| Formula | Space group | Case | Method | Result | expt. |
|---|---|---|---|---|---|
| anti-CdI2-type Ta2C | - | +0.8% biaxial strain in the (11-20) plane | DFT (r2SCAN) | lattice constant a 3.126 Å; lattice constant c 4.982 Å; density 14.83 g/cm³; mean distance to the nearest neighbour 2.190 Å; shortest distance from C to its first shell of neighbours 2.190 Å; longest distance from C to its first shell of neighbours 2.205 Å | unstrained Ta2C (P-3m1): density 15.1 g/cm³ (298 K); unstrained Ta2C (α, hexagonal, P-3m1): a = 3.091 Å |
| CS14 | R-3m | at 1.5 GPa | HSE06+D3 | lattice constant a 10.54 Å; lattice constant c 11.21 Å; density 2.128 g/cm³; mean distance to the nearest neighbour 1.934 Å; shortest distance from S to its first shell of neighbours 1.541 Å; longest distance from S to its first shell of neighbours 2.033 Å | CS14 (rhombohedral, R-3m) at ambient pressure: a = 10.668, c = 11.551 Å (single crystal, X-ray diffraction) |
| ZnMg2O3 | I4/mmm | - | DFT (r2SCAN) | lattice constant a 2.989 Å; lattice constant c 12.66 Å; density 4.756 g/cm³; mean distance to the nearest neighbour 2.101 Å; shortest distance from Mg to its first shell of neighbours 2.098 Å; longest distance from Mg to its first shell of neighbours 2.114 Å | - |
| Sn2PtCdO6 | Cmmm | at 3 GPa | DFT (r2SCAN) | lattice constant a 7.458 Å; lattice constant b 10.30 Å; lattice constant c 3.226 Å; density 8.591 g/cm³; mean distance to the nearest neighbour 2.056 Å; shortest distance from Sn to its first shell of neighbours 2.063 Å | - |